Computed values

formula	case	functional	S = 0 state energy relative to S = 1 [kJ mol⁻¹]
gaseous V(C5H5)2F	from the P2/c crystal, 4 f.u. per primitive cell	r²SCAN on an unrelaxed geometry taken from a crystal	70
gaseous Ti(C12H21Si)2 (C12H21Si has SMILES Cc1c(C)c([Si](C)(C)C)[c-](C)c1C)	from the crystal with space group Cmce, 2 formula units per primitive cell	r²SCAN on an unrelaxed geometry taken from a crystal	69